DFT results

Q: What does optB88-vdW//rev-vdW-DF2 give for the reaction Si₂H₆* → 2 SiH₃* on Si-terminated NbSi₂(101̄2) precovered with 5.2 I per nm² (1.53 nm² cell) (remark: the same calculation in rev-vdW-DF2 missed its lab check on clean surfaces' barriers; the surface itself rearranges; an adsorbed state may be short-lived; the layer rearranges into a higher form than its reference, and a lower one may exist; no saddle, and the path may rise further)?
A: The energy of the proposed path's top above the adsorbed reactant is 1.67 eV.

Q: What does RPBE-D3//r2SCAN+rVV10 give for F2 adsorbed on GaN(0001), with NH2 on three in four of the top Ga atoms and NH3 on the rest (coverage 0.95 per nm², reacted: split into F (unbound) and F (on Ga), 1 F-F bond opened) (remark: not checked against measurements; the slab has an unscreened polarization field; other products may be lower)?
A: The reactive adsorption energy from the gas (negative if exothermic) is -4.90 eV.

Q: What does RPBE at r2SCAN's lattice give for the Be(Ga)-v(As) associate in gallium monoarsenide (charge +2, C3v symmetry, local vibrational mode: the highest of 2, 2-fold degenerate)?
A: The harmonic wavenumber (64-site cell, one k-point) is 597 cm-1.

Task: estimate the r2SCAN on r2SCAN+rVV10 geometries result for a surface O atom (bonded to 3 Al, and to Al of the adsorbate; 0.1 Å below the adsorbate-free surface's top heavy atom; one of 3 alike) beside intact adsorbed Al(NMe2)3 on bare α-Al2O3(0001) (coverage 0.73 per nm²) (remark: partly dissociated, with a bond stretched by over 18%).
Answer: Bader charge of O (ground state) -1.68 e and Bader charge of O (with the core hole, counting its charge) -0.97 e